First-principles data

rev-vdW-DF2 run on reaction HfCp2Cl2(g) + 0.541 Si3H8(g) → HfSi(s) + 1.607 CpH(g) + 0.623 SiCl2(g) + 0.9836 C2H4(g) + 0.7541 HCl(g) (remark: this method missed its lab check, putting depositions too far uphill) finished: electronic reaction energy = 3.19 eV, reaction free energy with each gas at 1 bar (200 °C) = 1.54 eV, reaction free energy with each gas at 1 bar (300 °C) = 1.18 eV, reaction free energy with each gas at 1 bar (400 °C) = 0.84 eV
r2SCAN+rVV10//rev-vdW-DF2 run on the reaction Mo(C6H6)2(g) + 2/3 Si3H8(g) → MoSi2(s) + 2 C6H6(g) + 8/3 H2(g) (remark: this method missed its lab check, putting depositions too far uphill) finished: electronic reaction energy = -3.42 eV, reaction free energy with each gas at 1 bar (200 °C) = -5.11 eV, reaction free energy with each gas at 1 bar (300 °C) = -5.44 eV, reaction free energy with each gas at 1 bar (400 °C) = -5.77 eV
r2SCAN+rVV10//rev-vdW-DF2 run on reaction Co(iPr-dad)2(g) + 2 SiH3N(CH3)2(g) → CoSi2(s) + 2 CH3NCH2(g) + 2 CH3CCH(g) + 3 C2H4(g) + 4 HCN(g) + 8 H2(g), iPr-dad: 1,4-diisopropyl-1,4-diazabutadiene (remark: this method missed its lab check, putting depositions too far uphill) finished: electronic reaction energy = 16.60 eV, reaction free energy with each gas at 1 bar (200 °C) = 3.32 eV, reaction free energy with each gas at 1 bar (300 °C) = 0.99 eV, reaction free energy with each gas at 1 bar (400 °C) = -1.35 eV
rev-vdW-DF2 run on reaction Sc(N(CH3)2)3(g) + SiH3N(CH3)2(g) → ScSi(s) + 4 CH3NCH2(g) + 7/2 H2(g) (remark: this method missed its lab check, putting depositions too far uphill) finished: electronic reaction energy = 4.09 eV, reaction free energy with each gas at 1 bar (200 °C) = -0.06 eV, reaction free energy with each gas at 1 bar (300 °C) = -0.78 eV, reaction free energy with each gas at 1 bar (400 °C) = -1.50 eV
rev-vdW-DF2 run on reaction Ni(tmeda)Cl2(g) + SiH(CH3)3(g) → Ni(s) + SiCl2(g) + 7/2 C2H2(g) + 2 HCN(g) + 17/2 H2(g), tmeda: tetramethylethylenediamine (remark: this method missed its lab check, putting depositions too far uphill) finished: electronic reaction energy = 16.20 eV, reaction free energy with each gas at 1 bar (200 °C) = 5.10 eV, reaction free energy with each gas at 1 bar (300 °C) = 3.25 eV, reaction free energy with each gas at 1 bar (400 °C) = 1.37 eV
RPBE//rev-vdW-DF2 run on the reaction 13 ZrSi2(s) + Zr(CH3)2Cp2(g) → 14 ZrSi(s) + 12 SiC(s) + 8 H2(g) (remark: this method missed its lab check, putting depositions too far uphill) finished: electronic reaction energy = -2.51 eV, reaction free energy with each gas at 1 bar (200 °C) = -6.88 eV, reaction free energy with each gas at 1 bar (300 °C) = -7.46 eV, reaction free energy with each gas at 1 bar (400 °C) = -8.04 eV
r2SCAN+rVV10//rev-vdW-DF2 run on conversion of one RhF6(g) with 3 Zn(C2H5)2(g) to Rh(s), releasing 3 ZnF2(g), 3 C2H4(g) and 3 C2H6(g) (remark: this method missed its lab check, putting depositions too far uphill) finished: electronic reaction energy = -7.96 eV, reaction free energy with each gas at 1 bar (200 °C) = -11.29 eV, reaction free energy with each gas at 1 bar (300 °C) = -11.95 eV, reaction free energy with each gas at 1 bar (400 °C) = -12.59 eV
r2SCAN+rVV10//rev-vdW-DF2 run on WOF4(g) + 2 Al(CH3)3(g) = W(s) + 2 Al(CH3)F2(g) + CO(g) + 3 CH4(g) (remark: this method missed its lab check, putting depositions too far uphill) finished: electronic reaction energy = -3.25 eV, reaction free energy with each gas at 1 bar (200 °C) = -4.92 eV, reaction free energy with each gas at 1 bar (300 °C) = -5.26 eV, reaction free energy with each gas at 1 bar (400 °C) = -5.59 eV